Simulation summary

We ran SevenNet-l3i5 (machine-learned potential) on CoNi3Fe2 [P2/m, monoclinic] and found that its volume is 11 Å³/atom.